First-principles data

Ag₁₆BiAl₁₅Se₈S₂₄ (#1) / HSE06 / theoretical E<sub>g</sub> (with SOC): 2.21 eV / density: 4.30 g/cm³ / energy relative to competing phases: 24 meV per atom
Bi<sub>3</sub>B<sub>5</sub>O<sub>12</sub> (Pnma), scheme: MBD-FI, parts: layers / HSE06+TS (on r2SCAN+rVV10's structures) / exfoliation energy from HSE06 with the Tkatchenko–Scheffler correction: 65.16 meV/Å²
CdS2O6F2 (P-3) / HSE06 / theoretical lowest direct bandgap: 7.38 eV / theoretical E<sub>g</sub> (with SOC): 6.55 eV
BaThTe<sub>4</sub> (C2/m) / r2SCAN+rVV10 / magnetization M: 0.00 μB per atom